DFT results

| compound | space group | case | method | remark | result |
|---|---|---|---|---|---|
| clean Ru(0001) | - | reaction C6H17N2Si* + H2 → SiMe2(NMe2)2 + H* at a full inhibitor layer of bis(dimethylamino)dimethylsilane (bound by SiMe2(NMe2)2 → SiC6H17N2* + ½ H2; 1.9 per nm²), 1.57 nm² cell, gas at 10 Pa | transition-state theory on r2SCAN+rVV10 | this method missed its lab check on layers' densities and losses; the reference surface relaxed to a lower form | activation energy of the reaction from the adsorbed state, from the local Arrhenius slope at 250 °C 0.28 eV; log10 of the prefactor of the reaction from the adsorbed state in s⁻¹ at 250 °C 12.0; log10 of the rate constant from the adsorbed state in s⁻¹ at 250 °C 9.3; log10 of the backward rate constant (s⁻¹) at 250 °C 5.1; Arrhenius activation energy for product desorption into the gas phase at 250 °C 1.25 eV; base-10 logarithm of the Arrhenius A factor for release of the gaseous product from the surface, in s⁻¹, at 250 °C 21.3 |
| aqueous [SiF3(OH)3]²⁻ ion | - | octahedral, singlet | ωB97M-V/SMD//B3LYP-D4 with no outer waters | - | HOMO energy level (E_HOMO) -9.761 eV; lowest unoccupied MO energy (orbital may be spatially diffuse) 0.957 eV; implicit-solvent free energy of solvation -929.2 kJ mol⁻¹; dipole moment relative to the centre of mass 3.35 D |
| solid Hf(C5Me5)(C7H15N2)(Me)2 (C7H15N2 has SMILES CCN=C[N-]C(C)(C)C) | - | molecular crystal, space group P21/c, 4 formula units per primitive cell, hypothetical packing copied from the Zr analogue, an ordered model of a disordered crystal | rev-vdW-DF2 | this method missed its lab check on differences between like compounds; this functional's sublimation energies depend on the pseudopotentials | vibrationless sublimation energy Δ_subE at 0 K 132.1 kJ mol⁻¹; molar enthalpy of sublimation at T = 298 K, taken as the electronic sublimation energy minus 2RT 127.2 kJ mol⁻¹; negative of the intermolecular lattice energy 138.2 kJ mol⁻¹; single-molecule energy change on optimisation in vacuo from the solid-state geometry -6.1 kJ mol⁻¹ |
| (101)-oriented α-cristobalite SiO2 with a single-silanol surface concentration of 4.9 × 10¹⁴ cm⁻² | - | C atom (in a molecule with no bond to the surface; bonded to 2 H, N and C; one of 3 alike) of intact adsorbed NEt3, coverage 0.61 per nm² | r2SCAN on r2SCAN+rVV10 geometries | - | Bader atomic charge q(C) in the electronic ground state 0.37 e; Bader atomic charge q(C) in the core-hole final state, hole charge counted -0.77 e; number of electrons gained by the adsorbate on core-hole formation from Bader analysis, which overestimates the charge transfer 0.06; range of initial-state C 1s core-level shifts among like atoms (max − min) 0.18 eV |
| periclase (magnesium oxide) | - | vanadium dopant on a Mg site, neutral, 3 unpaired electrons | HSE06 | - | onsite force constant Φii of the vanadium atom along any direction 18.5 eV/Å² |
| ZnInGaO4 | R3m | vacancy on O's site, ordered model, (1 Ga + 3 Zn)-coordinated O site, charge +2, no free-carrier scattering, averaged over directions | HSE06 (partly with r2SCAN force constants) + T-matrix and Boltzmann transport | the same calculation in r2SCAN missed its lab check on dopants that give free carriers; the defect's scattering is probably a little low; the real, disordered material conducts heat much less well; a lower structure may have been missed; this charge state may not be the stable one | critical defect concentration for a 10% drop in κL at 300 K 2.1e+19 cm⁻³; critical defect concentration for a 50% drop in κL at 300 K 4.6e+20 cm⁻³ |
| Hf(HN(CH3)2)(N(CH3)2)3(NH2) adsorbed on Hf/N-terminated HfN(100) | - | - | RPBE//rev-vdW-DF2 | the same calculation in rev-vdW-DF2 missed its lab check; the program warned about an electronic state | reaction energy to form it from solid hafnium and gaseous CH4, NH3 and H2 6.80 eV |
| Ti-site-substituted SrTiO3 in the perovskite structure (1 Ge per 4 f.u.) | - | stress-free, space group P4/m | HSE06 on r2SCAN+rVV10 geometries | not checked against measurements | calculated electronic band gap 3.49 eV |